With hybrid DFT (HSE06), we obtain for the (H_i–V_Ge) defect complex in diamond-cubic germanium (at the measured lattice, charge 0, spin 1/2, about Cs symmetry, nucleus: Ge with 4 Ge at 2.44 to 2.49 Å, 5.89 Å from the atom with the most spin, mean of 2 alike) (remark: probably depends on the cell's size; sensitive to the k-mesh; rough, as it's sensitive to the k-mesh; the isotropic part lacks core polarization) a principal ⁷³Ge hyperfine value (smallest in size) of -6.92 MHz, a principal ⁷³Ge hyperfine value (middle in size) of -7.18 MHz and a principal ⁷³Ge hyperfine value (largest in size) of -13.5 MHz. Calculations on Te on S's site beside a vacancy of S across the layer in free-standing monolayer 2H-WS2 with r²SCAN+rVV10 (remark: a lower bound, as the guest's own compounds aren't counted; not checked against measurements) yield a formation energy when neutral (W-rich, with Te from solid Te) of 2.03 eV and a formation energy when neutral (S-rich, with Te from solid Te) of 4.58 eV. Calculations on Rh(MeCp)(chd) adsorbed on Rh(100) (chd: 1,3-cyclohexadiene) with rev-vdW-DF2 (remark: an adsorbed state has a lower form, perhaps behind a barrier) yield a shortest bond from adsorbate C to surface Rh of 2.17 Å, a longest Rh-C bond length within the adsorbate of 2.49 Å and a longest C-C bond length within the adsorbate of 1.54 Å. Calculations on an H atom (neighbours Ga at 1.66 Å (which has 3 O), Ga at 1.79 Å (3 O); nearest O at 2.52 and 2.67 Å) at an O vacancy holding one H (charge 0; as H on metal; the missing O was bonded to 3 Ga; nearest metals Ga at 1.7 Å, Ga at 2.0 Å, Ga at 2.0 Å, Zn at 3.5 Å and Ga at 3.5 Å) in non-crystalline Ga-Zn oxide of metal composition Ga:Zn = 2:1 with HSE06 on r²SCAN geometries (remark: a learned potential made the glass; this form is never the stable one in HSE06) yield a net s spin on the atom (in its PAW sphere) of 0.033 electrons. With HSE06 on r²SCAN geometries, we obtain for an O atom (neighbours Ga at 1.85 Å (which has 3 O), Zn at 1.99 Å (4 O), In at 2.22 Å (6 O); 2.9 Å from the defect) at an O vacancy with one H 3.6 Å away (charge 0; as H on metal; the missing O was bonded to 3 In and 1 Ga; the metals nearest to the vacant site are Zn at 1.7 Å, Ga at 1.8 Å, In at 2.5 Å, Zn at 2.9 Å and Zn at 3.5 Å) in amorphous 3:1:2 indium-gallium-zinc oxide (remark: not checked against measurements; a learned potential made the glass; this form is never the stable one in HSE06) an isotropic ¹⁷O hyperfine coupling of -52.4 MHz, a principal ¹⁷O hyperfine value (smallest in size) of -41.3 MHz, a principal ¹⁷O hyperfine value (middle in size) of -41.9 MHz and a principal ¹⁷O hyperfine value (largest in size) of -74.1 MHz. With r²SCAN-D4/SMD//B3LYP-D4 with 12 explicit outer waters, we obtain for the complexation reaction [Au(C3H3O4)(OH)(H2O)2]⁺ + C3H2O4²⁻ → [Au(C3H2O4)2]⁻ + 3 H2O in water (ligand, in any protonation state: malonate) (remark: the same calculation in ωB97M-V/SMD missed its lab check; the method's mean absolute error on like measurements is 2.9 log units) a log10 of the binding constant at 25 °C of 6.1. With rev-vdW-DF2//r²SCAN+rVV10, we obtain for the reaction AsH2C(CH3)3(g) + Cl* → AsHC(CH3)3* + HCl(g) (exchange with a surface group; the molecule's H atom bonds to the surface group's Cl atom, and the rest of the molecule stays on the surface) at a surface Ga atom on otherwise clean GaAs(001)–c(4 × 4)-α (H-capped neighbouring As, middle dimer of the block, lateral cell 1.28 nm²) (remark: not checked against measurements; the barrier may be largely the molecule's release from another site) an activation barrier (from the adsorbed state) of 1.51 eV and a transition-state energy (relative to the separated reactants) of 0.60 eV. Calculations on SiH3Cl adsorbed on Cl-precovered (9.1 nm⁻²) Si-terminated NbSi2(10-12) (lateral cell area: 1.53 nm²) with rev-vdW-DF2 (remark: the surface itself rearranges; the layer rearranges into a lower form than its reference; an adsorbed state may be short-lived; the layer has a lower arrangement that the search missed; the search may have missed a lower arrangement of the layer; may include a further rebuilding of the surface) yield a net Bader charge on the adsorbate of 0.01 e, a work function change on adsorption of -0.12 eV and a highest harmonic wavenumber of the adsorbate of 2198 cm-1. With r²SCAN ΔSCF on r²SCAN+rVV10 geometries, we obtain for a C atom (in C4H10AlO; bonded to 3 H and C; one of 2 alike) of the adsorbed product of the step AlMe2(OiPr) → AlMe(OiPr)* + Me* on adsorbate-free W (110) facet (θ = 0.88 nm⁻²) (remark: its lab check passed, but had no case like this; the product may have lower forms) a core-level C 1s binding energy (from the Fermi level, calibrated to one measured line) of 284.96 eV. Calculations on a freestanding 3.06 nm (11-20) film of tungsten carbide (P-6m2, no. 187) (21-layer slab at 300 K, current in the [0001] direction) with PBEsol on rescaled r²SCAN geometries (remark: not checked against measurements; functionals differ widely on its moments) yield a ballistic conductance per width (Fermi level shifted by -0.2 eV) of 12.3 G₀/nm, a ballistic conductance per width (Fermi level shifted by -0.1 eV) of 11.9 G₀/nm, a ballistic conductance per width (Fermi level shifted by +0.1 eV) of 14.3 G₀/nm and a ballistic conductance per width (Fermi level shifted by +0.2 eV) of 13.6 G₀/nm. Calculations on the reaction CH3OH* → CH3O* + H* on Ir(111) precovered with 7.8 Cl per nm² (1.03 nm² cell) with r²SCAN+rVV10//rev-vdW-DF2 (remark: not checked against measurements; the layer rearranges into a higher form than its reference, and a lower one may exist; the search may have missed a lower arrangement of the layer) yield a reaction energy (each species adsorbed separately) of 1.17 eV. Calculations on F at a subsurface interstitial site of the Al/Co-terminated CoAl(110) surface (most favorable subsurface site in the 2.15–4.3 Å depth range for the most weakly adsorbed atom at a coverage of 10.3 F atoms per nm² (7 per supercell), the rest left on the surface) with rev-vdW-DF2 yield a largest displacement of a host atom (in the cell, from all its F atoms together) of 0.51 Å and a strain energy of the host lattice (in the cell, from all its F atoms together) of 2.68 eV. With PBEsol on r²SCAN+rVV10 geometries, we obtain for an unsupported (001) nanosheet comprising 6 cationic layers of m-ZrO2 (P21/c) (p(2×1), clean surfaces, 1 substitutional Al at Zr sites with 1 F at O sites per 54 Å² cell, dopants in the middle of the film) (remark: not checked against measurements) a solution energy (taking up corundum and HF and giving off monoclinic ZrO2 and H2O) of 0.284 eV per Al and a magnitude of the change on doping in the vacuum-level step of 0.10 eV. Calculations on a surface Si atom (bonded to 3 Si, and to C of the adsorbate; 1.3 Å below the adsorbate-free surface's top heavy atom) beside reacted CO (inserted into a surface Si-Si bond) on unpassivated Si(111) surface in the 2×2 adatom–rest-atom structure (θ = 0.65 nm⁻²) with r²SCAN ΔSCF on r²SCAN+rVV10 geometries (remark: the real surface's full reconstruction is left out; other products may be lower) yield a core-level Si 2p3/2 binding energy (from the vacuum level of the adsorbate-free surface, calibrated to one measured line) of 104.20 eV, a core-level Si 2p3/2 binding-energy shift (relative to the substrate's own line) of 0.13 eV, an initial-state part of the Si 2p3/2 shift (relative to the substrate's own line) of 0.11 eV and a final-state (screening) part of the Si 2p3/2 shift (relative to the substrate's own line) of 0.02 eV. Calculations on an As dangling-bond defect (two As–Ga back bonds, one As–In) after H addition, in the interfacial region of Al2O3 on In0.5Ga0.5As(110) (0.6 Å deep in In0.5Ga0.5As, from interface 1 at its top (110) face bordering Al2O3) with HISS (remark: one site in one model; a metastable level in HSE06; a lower structure may be missing; the carrier is trapped on other atoms nearby; the same calculation in HSE06 missed its lab check) yield a transition level above valence band of In0.5Ga0.5As (+1/0) of 0.00 eV. Calculations on Sc on Si's site next to interstitial C in 4H-SiC (P63mc) (on the quasi-cubic site of Si, net spin 0 μB at charge -1 and 1 μB at charge -2) with HSE06 + one-dimensional multiphonon theory (remark: such values missed their lab check badly, and real capture can be far faster) yield a direct multiphonon capture cross-section at 300 K (electron capture at charge -1) of 3e-16 cm², a direct multiphonon capture cross-section at 150 K (electron capture at charge -1) of 9.5e-17 cm², a direct multiphonon capture cross-section at 450 K (electron capture at charge -1) of 4.6e-16 cm², a direct multiphonon capture coefficient at 300 K (electron capture at charge -1) of 5.9e-09 cm³/s and an activation energy of the capture cross-section near 300 K (electron capture at charge -1) of 0.03 eV. With DD-PBE0 on r²SCAN geometries, we obtain for an extra Mo atom in amorphous Al2SiO5 (Fermi level at mid-gap) (remark: not checked against measurements; a learned potential made the glass; a higher charge may be more stable) a most stable charge state of 2 e. With hybrid DFT (HSE06), we obtain for Mg on Hf's site next to a vacancy of O in monoclinic HfO2 (P21/c) (on the O site with 4 Hf neighbours at a mean 2.20 Å, net spin 1 μB at charge -1 and 0 μB at charge -2, in a metastable form at charge -1) a transition level above valence band (-1/-2) of 4.32 eV and a transition level below conduction band (-1/-2) of 1.40 eV. With DFT (r2SCAN), we obtain for the (Zr_Si–C_Si) defect complex in alpha-quartz silica (most stable configuration of each charge state) (remark: not checked against measurements) a relaxation volume (charge +1, Fermi level at the valence band top) of 16.0 Å³ and a relaxation volume (charge +1, Fermi level at the conduction band bottom) of 30.9 Å³. Calculations on TS1 (aqueous Si–O cleavage by HF2⁻, Si(OSiH3)(OH)2-OSiH3 cluster model of SiO2) (2 further explicit waters, etchant at 1 mol/L, associative path; at this point: Si-F forms) with ωB97M-V/SMD//B3LYP-D4 yield a Si-O Wiberg bond order (bond to the leaving group) of 0.62, an intrinsic atomic orbital charge on the central Si of 1.90 e, an intrinsic atomic orbital charge on the leaving O of -1.01 e and a Si-F Wiberg bond order (forming bond) of 0.22. With r²SCAN+rVV10, we obtain for polar orthorhombic (Pca21) HfO2 with Pr on 6.25% of the cation sites and compensating vacancies on 1.56% of the O sites (stress-free, one quasi-random Hf30Pr2O63 cell, uniform polarization reversal with the polar and spacer layers swapping roles) (remark: this method missed its lab check; another path to the same state is lower; real films switch at far lower fields) an intrinsic coercive field from the path's steepest slope (forward) of 15.6 MV/cm and an intrinsic coercive field from the path's steepest slope (backward) of 12.0 MV/cm. Calculations on a surface Si atom (bonded to Si and 2 Ge, and to Cl of the adsorbate; 0.5 Å below the adsorbate-free surface's top heavy atom) beside reacted Si2Cl6 (split into Cl5Si2 (on Ge) and Cl (on Si)) on clean Si0.5Ge0.5(100)-p(2×2) with buckled dimers (θ = 0.82 nm⁻²) with HSE06 ΔSCF on r²SCAN+rVV10 geometries (remark: its lab check passed, but had no case like this; one random arrangement of the alloy; other products may be lower) yield a core-level Si 2p3/2 binding energy (from the vacuum level of the adsorbate-free surface, calibrated to one measured line) of 105.11 eV and a core-level Si 2p3/2 binding-energy shift (relative to the substrate's own line) of 0.88 eV. With ωB97M-V/C-PCM//B3LYP-D4, we obtain for water attack on the SiN_x model cluster Si(NH2)2(OH)-NHSiH3 in the aqueous phase with rupture of the Si–N bond (6 additional explicit water molecules, pure water, associative mechanism) (remark: this method missed its lab check) a Gibbs energy of the fifth intermediate relative to the separated reactants (adduct, 25 °C) of 26.9 kJ/mol and a Gibbs energy of the product complex relative to the separated reactants (25 °C) of -26.6 kJ/mol. With RPBE//rev-vdW-DF2, we obtain for the reaction H2* + F* → HF* + H* on Si-terminated ZrSi2(021) (axes c < a < b) an activation barrier from the separately adsorbed reactants of 1.12 eV. With HSE06-D3(BJ)//r²SCAN+rVV10, we obtain for the etch reaction PdCl2(s) + H2(g) → PdHCl(g) + HCl(g) of PdCl2 (bulk) (Pnnm) (remark: only r2SCAN+rVV10 has a lab check's verdict) an overall reaction energy per atom removed of 2.98 eV. Calculations on the (V_O–Y_Al) defect complex in alpha-alumina (R-3c, no. 167) (total spin moment of 0 μB in the +2 charge state and 1 μB in the +1 charge state, with a metastable structure in the +1 charge state) with DFT (r2SCAN) yield a mass-weighted displacement ΔQ between the charge states (+2/+1) of 1.63 amu^½ Å and a largest displacement of an atom between the charge states (+2/+1) of 0.20 Å. Calculations on Y on Ga's site in ZnInGaO4 (R3m) (ordered model, neutral, 1e20 defects/cm³) with PBEsol (partly with r²SCAN force constants) + T-matrix and Boltzmann transport (remark: the same calculation in r2SCAN missed its lab check; the real, disordered material conducts heat much less well) yield a lattice thermal conductivity at 300 K (along c) of 15.8 W/(m K). With r²SCAN-D4 on a saddle from the learned potential OrbMol-v2, we obtain for the gas-phase reaction HfCpCl3 + Si(OH)3(Si(OH)3) → Hf(Si(OH)3)Cl3 + Si(OH)3(cyclo[CHCHCHCHCH]) (second reactant: a molecular model of an oxygen vacancy, which is an Si-Si bond; surface modeled: silica) (remark: not checked against measurements; DFT didn't confirm this saddle) a transition-state electronic energy relative to the separated reactants (singlet path, step 1 of 2) of 138.0 kJ/mol and a transition-state electronic energy relative to the separated reactants (singlet path, step 2 of 2) of 138.1 kJ/mol. Calculations on the (H_i–V_N) defect complex in β-silicon nitride (P63/m, no. 176) (N site surrounded by 3 Si atoms averaging 1.74 Å away, m_tot(q = -1) = 1 μB, m_tot(q = -2) = 0 μB, q = -2 not in its ground-state configuration) with DD-r²SCAN (remark: one charge is never the lowest (negative U); such values missed their lab check) yield an emission width at 0 K (electron capture at charge -1) of 0.64 eV and an emission width at 0 K (hole capture at charge -2) of 0.61 eV. With DFT (r2SCAN), we obtain for the (Be_Al–B_Al) defect complex in wurtzite aluminum nitride (P63mc, no. 186) (in the q = -1 charge state) (remark: such values missed their lab check) an initial-state N 1s binding-energy shift from the perfect crystal (one atom 3.5 Å from the defect's centre, the lower in value of 2 sorts there) of -0.63 eV and an initial-state N 1s binding-energy shift from the perfect crystal (one atom 3.5 Å from the defect's centre, the higher in value of 2 sorts there) of -0.57 eV. With RPBE + harmonic transition-state theory on rescaled r²SCAN geometries and vibrations, we obtain for O_i diffusion in titanium carbide (Fm-3m, no. 225) (lowest-energy state has O occupying a C site with that C displaced, partial pressures of H2O and H2 both 1 bar, assuming dilute solution and no compound) (remark: not checked against measurements; a lower path may have been missed) a log10 of the permeability in atoms/(m s) (100 °C) of -55.7, a log10 of the permeability in atoms/(m s) (400 °C) of -22.0 and a log10 of the permeability in atoms/(m s) (800 °C) of -6.3. Calculations on an O atom (in OH; bonded to H, and to 3 Cu of the surface) of reacted HNO3 (split into NO2 (on Cu) and OH (on Cu)) on adsorbate-free Cu (111) facet (θ = 1.14 nm⁻²) with r²SCAN ΔSCF on r²SCAN+rVV10 geometries (remark: not checked against measurements; other products may be lower) yield a core-level O 1s binding-energy shift (relative to O bonded to H and N in gaseous HNO3, after adding the adsorbate-free surface's work function) of -5.29 eV, an initial-state part of the O 1s shift (relative to O bonded to H and N in gaseous HNO3, after adding the adsorbate-free surface's work function) of -1.75 eV and a final-state (screening) part of the O 1s shift (relative to O bonded to H and N in gaseous HNO3, after adding the adsorbate-free surface's work function) of -3.54 eV.